Q: What does DFT (r2SCAN) give for cubic ScRu₃C (space group No. 221) (remark: not checked against measurements)?
A: The areal ballistic conductance for transport normal to the (001) plane is 0.614 ×10¹⁵ S/m², the areal ballistic conductance for transport normal to the (110) plane is 0.556 ×10¹⁵ S/m², the areal ballistic conductance for transport normal to the (111) plane is 0.560 ×10¹⁵ S/m² and the mean ballistic G/A, averaged over all planes is 0.575 ×10¹⁵ S/m².

Q: What does DFT (r2SCAN) give for orthorhombic RhGe (r²SCAN geometry, b < a < c setting)?
A: The areal ballistic conductance for transport normal to the (001) plane is 0.441 ×10¹⁵ S/m², the areal ballistic conductance for transport normal to the (100) plane is 0.312 ×10¹⁵ S/m², the areal ballistic conductance for transport normal to the (010) plane is 0.775 ×10¹⁵ S/m², the areal ballistic conductance for transport normal to the (110) plane is 0.690 ×10¹⁵ S/m², the areal ballistic conductance for transport normal to the (101) plane is 0.359 ×10¹⁵ S/m² and the areal ballistic conductance for transport normal to the (011) plane is 0.715 ×10¹⁵ S/m².